First-principles data

crystal, system, functional, remark, result
Ga diffusion along the (11-21)[1-100] symmetric tilt grain boundary in hcp Ru, -, PBEsol, the same calculation in r2SCAN missed its lab check, "total activation energy for diffusion along [1-100] 3.34 eV; total activation energy for diffusion along [11-2-6] 3.42 eV; minimum activation energy over directions, referenced to bulk diffusion -1.59 eV; lowest grain-boundary diffusion activation energy relative to bulk, including the segregation energy -2.24 eV"
Ta diffusion along the coincidence interface of Ru(0001) with Si-terminated 3C-SiC(111), "4:3 heterointerface supercell, azimuthal angle 30°, misfit strain of 1.4% and 1.4% accommodated in SiC", RPBE, the same calculation in r2SCAN missed its lab check; an idealized interface, "total activation energy for diffusion along [2-1-10] 4.46 eV; total activation energy for diffusion along [01-10] 4.46 eV; minimum activation energy over directions, referenced to bulk diffusion -0.29 eV; lowest grain-boundary diffusion activation energy relative to bulk, including the segregation energy -1.12 eV"
Mg diffusion within the Σ5 symmetric tilt grain boundary with (210) boundary plane and [001] tilt axis in fcc Cu, -, RPBE, the same calculation in r2SCAN missed its lab check, total activation energy for diffusion along [001] 1.13 eV; total activation energy for diffusion along [1-20] 1.13 eV
Pt diffusion within the Σ5 symmetric tilt grain boundary with (310) boundary plane and [001] tilt axis in fcc Rh, -, r2SCAN, this method missed its lab check, total activation energy for diffusion along [1-30] 1.68 eV
Cu diffusion along the coincidence interface of Ru(0001) with Ta-terminated WC-type TaN(0001), "16:13 heterointerface supercell, azimuthal angle 13.9°, misfit strain of 2.2% and 2.2% accommodated in TaN", PBEsol, "the same calculation in r2SCAN missed its lab check; an idealized interface; metastable, as the host can rebuild around the defect", "total activation energy for diffusion along [2-1-10] 4.10 eV; total activation energy for diffusion along [01-10] 4.10 eV; minimum activation energy over directions, referenced to bulk diffusion -0.92 eV; lowest grain-boundary diffusion activation energy relative to bulk, including the segregation energy -1.67 eV"